Calculated properties

compound	space group	case	functional	remark	result
FeMn2PtNi4	No. 99	-	PBE	-	near-EF spin polarization -34.49 %; highest spin moment of any atom 3.385 Bohr magnetons
Ba2RuSnO6	No. 123	-	PBE	not the ground state; doubtful	near-EF spin polarization -31.78 %; highest spin moment of any atom 1.365 Bohr magnetons
ordered Co2Si0.25Ge0.75	No. 187	-	PBE	-	near-EF spin polarization -1.16 %; highest spin moment of any atom 0.062 Bohr magnetons
Li3Fe3PdO8	No. 166	+1.6% (0001) biaxial strain	PBEsol	-	near-EF spin polarization -15.28 %; highest spin moment of any atom 3.792 Bohr magnetons; E(ε) − E(0) 4.130 meV/atom; mean biaxial stress (tension positive) 4.428 GPa
FeCo7	No. 123	-	PBEsol	-	near-EF spin polarization -64.67 %; highest spin moment of any atom 2.535 Bohr magnetons
TiVO4	No. 65	+2% (001) biaxial strain	PBE	-	near-EF spin polarization 99.24 %; highest spin moment of any atom 0.974 Bohr magnetons; E(ε) − E(0) 8.020 meV/atom; mean biaxial stress (tension positive) 6.312 GPa
V3S4Se2	No. 164	+1% uniaxial strain parallel to [11-20]	PBE+D2	-	near-EF spin polarization 0.22 %; highest spin moment of any atom 0.182 Bohr magnetons
La2MoN2O2	P-6m2	at 2.5 GPa	PBEsol	doubtful	near-EF spin polarization -23.22 %
ordered Ti0.5Zr0.5BiBr	-	ultrathin sheet	PBEsol	-	near-EF spin polarization 10.35 %; highest spin moment of any atom 0.377 Bohr magnetons
Ba2TiRuO6	Fm-3m	started as I4/m	r2SCAN	doubtful	near-EF spin polarization -100 %; highest spin moment of any atom 1.143 Bohr magnetons
Sc2CuO4	No. 160	-	PBEsol	-	near-EF spin polarization -87.42 %
C14 HfFe2	P63/mmc	+2.25% uniaxial strain along [0001], other dimensions held	PBE	-	near-EF spin polarization -6.99 %; highest spin moment of any atom 1.879 Bohr magnetons; tension-positive uniaxial stress 5.949 GPa
ordered Sr0.5Ba0.5RuO3	No. 123	-	PBE	-	near-EF spin polarization 1.78 %
ordered SrW0.5Mo0.5O3	No. 225	-	LAK	doubtful	near-EF spin polarization -96.37 %
VSnSe4	-	ultrathin sheet, +2% in-plane uniaxial strain perpendicular to the shortest lattice vector, other dimensions fixed	r2SCAN	doubtful	near-EF spin polarization 63.34 %; highest spin moment of any atom 1.236 Bohr magnetons
VHfS2Se2	-	ultrathin sheet, isotropic in-plane strain of +1%	PBE	-	near-EF spin polarization 86.29 %
LiCo4PBi2	No. 123	-	WC	-	near-EF spin polarization -44.88 %; highest spin moment of any atom 0.341 Bohr magnetons
Ni6InSn	P4/mmm	-	BLYP	-	near-EF spin polarization -42.26 %; highest spin moment of any atom 0.173 Bohr magnetons
RbTi2PCl6	P4/mmm	-	PBEsol	-	near-EF spin polarization 99.33 %
MnGa2SnO6	No. 187	-	PBEsol	doubtful	near-EF spin polarization -6.91 %
PtPdCo4	R-3m	-	PBE	doubtful	near-EF spin polarization -69.03 %
BaSrTiRuO6	No. 99	-0.75% (110) biaxial strain	PBE	doubtful	near-EF spin polarization 9.82 %; highest spin moment of any atom 0.236 Bohr magnetons
GdFe2Ge2	No. 139	-	r2SCAN	doubtful	near-EF spin polarization -46.56 %
Ba2CuMoSe6	No. 87	-	r2SCAN+rVV10	-	near-EF spin polarization 80.25 %; highest spin moment of any atom 1.379 Bohr magnetons